When a sheet of CrSeBr is calculated with r²SCAN+rVV10, the ionization energy is 6.35 eV. When a (010)-oriented surface of TlNa2As (#11) (d_slab = 6.8 Å) is calculated with HISS+SOC, the ionization energy is 3.88 eV. We ran DFT-PBEsol on a (010)-oriented surface of ordered Mg0.5Zn0.5S (#62) (d_slab = 3.7 Å) (remark: doubtful: the cells may differ in a second way, such as a distortion that only some of them made, so their differences needn't come from the stated change) and found that its ionization energy is 6.47 eV. When an isolated sheet of AgP2VS6 (#13) (1L) is calculated with HSE06+D3(BJ) (remark: not the ground state), the ionization energy is 6.72 eV. When a (11-20)-oriented surface of LuNaSe2 (#166) (d_slab = 10.0 Å) is calculated with DFT (LDA), the ionization energy is 4.95 eV. We ran TASK on the (100) surface of BeHg3Te4 (I-42m) (9.4 Å film) and found that its ionization energy is 5.63 eV. We ran DFT-HSE06 on O incorporated on the Cl sublattice in a sheet of TeAsCl (1-in-12 replacement) (remark: doubtful) and found that its ionization energy is 5.62 eV. We ran PBEsol+D3 on the (100) surface of CsO2Cl (Cmcm) (16.2 Å film) and found that its ionization energy is 4.41 eV. We ran DFT-r2SCAN on a (100)-oriented surface of Bi2KRbO4 (#5) (d_slab = 16.3 Å) and found that its ionization energy is 5.28 eV. We ran r²SCAN+D3(BJ) on a sheet of W4SnS10 (Cm) (2 layers) (remark: doubtful) and found that its ionization energy is 5.64 eV. We ran HSE12 on a sheet of Sn2PtS4Se2 (remark: doubtful) and found that its ionization energy is 6.78 eV. When a (11-20)-oriented surface of ZnHg2Se3 (#156) (d_slab = 10.5 Å) is calculated with PBEsol+D3(BJ), the ionization energy is 5.41 eV. When the (100) surface of Ba2Cu2Cd2S5 (C2/m) (19.9 Å film) is calculated with DFT-PBEsol, the ionization energy is 3.78 eV. When a (100)-oriented surface of CoBa2B2O6 (#12) (d_slab = 4.2 Å) is calculated with DFT-HSE06 (remark: not the ground state), the ionization energy is 4.27 eV. We ran DFT-PBEsol on a (11-20) slab of Ca2SF2 (ca. 10 Å thick, in the ordered crystal's own setting, outermost Ca sites occupied by Pb) and found that its ionization energy is 5.03 eV. When an isolated sheet of Pt3MnO8 (#166) (1L) is calculated with GAM (remark: not the ground state), the ionization energy is 7.13 eV.